BaAgCuSb$_{2}$(100) (P4/nmm, No. 129), 9.4 Å slab by optB88-vdW → work function 4.01 eV
Ta$_{3}$B$_{2}$ (P4/mbm, No. 127), F substitutional on B (F$_{B}$), 1 of 12 replaced by HLE17 → mean density of states in a window of roughly ±0.4 eV centred on E$_{F}$ 0.313 states/eV per atom
copper zinc silicon selenide (Pmn2$_{1}$, No. 31), In substitutional on Zn (In$_{Zn}$), 1 of 4 replaced by PET-OMat-S (machine-learned potential) → substitution energy E$_{sub}$ 0.90 eV
Nb$_{2}$CrFe$_{3}$(10-10) (P6$_{3}$/mmc, No. 194), 4.2 Å slab by PBEsol → magnetization M 0.93 μ_B/atom
antiperovskite Sc3InN (Pm-3m), W substituting for In, 1 in 8 by MS-B86bl → mean density of states in a window of roughly ±0.4 eV centred on E$_{F}$ 0.475 states/eV per atom
orthorhombic silicon diselenide (Ibam, No. 72) by optPBE-vdW → calculated max. energy gap near E$_{F}$ 1.696 eV, calculated gap between the highest occupied and lowest unoccupied levels 1.696 eV [experiment: SiSe2 (phase not stated): band gap = 2.4 eV]
SrLaAg$_{2}$Ge$_{2}$(11-20) (P-3m1, No. 164), 6.8 Å slab by HSE06 (remark: doubtful: it includes the strain energy of another functional's geometry) → surface energy per unit area 1.03 J/m^2
In$_{3}$Se$_{2}$ (Fdd2, No. 43), neutral interstitial Se (Se$_{i}$), 30-site supercell by PBEsol → maximum host-atom displacement Δr$_{max}$ 2.225 Å
Fe3Pt (Pm-3n), neutral Fe vacancy, 32-atom cell by PBEsol → mean density of states in a window of roughly ±0.4 eV centred on E$_{F}$ 0.865 states/eV per atom, spin polarization near E$_{F}$ -45.93 %, total spin magnetic moment of the cell 65.97 μ_B, highest spin moment of any atom 2.915 μ_B
D022 TiAl3 (I4/mmm), Au substituting for Al (site 1 of 2), 1 in 27 by HSE06 → substitution energy E$_{sub}$ 0.89 eV
TiNbSi$_{4}$ (C2/m, No. 12), neutral missing Nb atom (v$_{Nb}$), relative to the pure elements, supercell of 36 atoms by WC (remark: doubtful: it includes the strain energy of another functional's geometry) → E$_{form}$ 1.83 eV
IrAl$_{3}$ (P6$_{3}$/mmc, No. 194), Hf substitutional on Ir (Hf$_{Ir}$), 5.56% Hf substitution by BEEF-vdW → mean density of states in a window of roughly ±0.4 eV centred on E$_{F}$ 0.226 states/eV per atom
CoC$_{4}$N$_{2}$H$_{4}$Cl$_{2}$ (Cmmm, No. 65), two-dimensional (2D) nanosheet, 2 layers thick by rVV10 → highest spin moment of any atom 0.877 μ_B
Sc$_{4}$AlInN$_{6}$ (Cmmm, No. 65) by LDA (remark: doubtful: it includes the strain energy of another functional's geometry) → formation energy per atom -1.72 eV/atom
NbMoS$_{2}$Se$_{2}$ (P-6m2, No. 187) by r2SCAN+rVV10 → mean density of states in a window of roughly ±0.4 eV centred on E$_{F}$ 0.472 states/eV per atom
TiRu$_{5}$Si$_{4}$ (P4/mmm, No. 123) by MACE-MPA-0 (machine-learned potential) → minimum optical phonon frequency ω$_{min}$ at the Γ point (imaginary modes negative) 66.84 1/cm
TiVNi$_{2}$Si$_{3}$Ge (C2/m, No. 12) by MACE-MPA-0 (machine-learned potential) (remark: doubtful: it relaxed to a cell whose proportions differ from the given one's by over 8%) → formation energy per atom -0.40 eV/atom
NbFeIrAl(110) (F-43m, No. 216), 4.3 Å slab by r²SCAN → mean density of states in a window of roughly ±0.2 eV centred on E$_{F}$ 0.675 states/eV per atom, spin polarization near E$_{F}$ 31.26 %, highest spin moment of any atom 2.635 μ_B
MoCu$_{3}$RuNi$_{3}$ (Pmm2, No. 25) by r²SCAN → volume 12.0 Å³ per atom
InGa$_{5}$As$_{4}$Sb$_{2}$ (Pmm2, No. 25), Zn substitutional on Ga (Zn$_{Ga}$) (site 3 of 5), 1 of 10 replaced by r²SCAN → a-axis length 4.149 Å, b 4.123 Å, unit-cell edge length c 17.91 Å, mean dopant-site bond length (CN = 4) 2.537 Å, relative change in volume per atom -0.485 %
Cd$_{2}$HgSe$_{2}$Te (Imm2, No. 44), Bi substitutional on Te (Bi$_{Te}$), 1 of 5 replaced by rev-vdW-DF2 (remark: doubtful: it includes the strain energy of another functional's geometry) → substitution energy E$_{sub}$ 1.54 eV
KLi$_{6}$BiO$_{6}$ (R-3m, No. 166), Sb substitutional on Bi (Sb$_{Bi}$), 1 of 4 replaced by TM (remark: doubtful: it includes the strain energy of another functional's geometry) → substitution energy E$_{sub}$ -2.60 eV
TaWN$_{2}$(010) (Cmc2$_{1}$, No. 36), 8.7 Å slab by BEEF-vdW (remark: doubtful: it includes the strain energy of another functional's geometry) → surface energy per unit area 2.25 J/m^2
ScIrO4 (P21/c), Co substituting for Ir, 1 in 8 by r²SCAN → mean density of states in a window of roughly ±0.4 eV centred on E$_{F}$ 0.349 states/eV per atom, spin polarization near E$_{F}$ -5.03 %, total spin magnetic moment of the cell 6.031 μ_B, highest spin moment of any atom 0.897 μ_B
Mo$_{4}$InGeC$_{2}$ (P-6m2, No. 187) by rev-vdW-DF2 → mean density of states in a window of roughly ±0.4 eV centred on E$_{F}$ 0.599 states/eV per atom
CaCoMnGe$_{2}$ (I-4m2, No. 119), neutral missing Co atom (v$_{Co}$), relative to the pure elements, supercell of 25 atoms by r2SCAN+rVV10 (remark: doubtful: the cells may be in different spin or electronic states, so their differences needn't come from the stated change) → E$_{form}$ 1.62 eV
AgCu$_{5}$Sn$_{2}$ (Pmm2, No. 25) by PBEsol → mean density of states in a window of roughly ±0.4 eV centred on E$_{F}$ 0.256 states/eV per atom
ScCu$_{3}$Ga$_{2}$(10-10) (P6$_{3}$/mmc, No. 194), 7.2 Å slab by r²SCAN → mean density of states in a window of roughly ±0.2 eV centred on E$_{F}$ 0.481 states/eV per atom
SrCu$_{3}$ (R-3m, No. 166) by PET-MAD-S 1.6 (machine-learned potential) → single-crystal elastic constant C44 11.85 GPa, VRH Poisson's ratio 0.305
TiVO$_{3}$ (R3c, No. 161), neutral missing O atom (Va$_{O}$), relative to the pure elements, supercell of 40 atoms by r²SCAN (remark: doubtful) → E$_{form}$ 6.15 eV
NaICl$_{2}$ (R-3m, No. 166), Te substitutional on I (Te$_{I}$), 1 of 7 replaced by DD-PBE0 (remark: doubtful) → calculated max. energy gap near E$_{F}$ 2.302 eV
Sc$_{2}$Co$_{3}$Al, slab model of the (10-10) surface, ~9 Å thick, indexed on the ordered crystal's axes, outermost Co replaced by Fe by LDA → work function 2.94 eV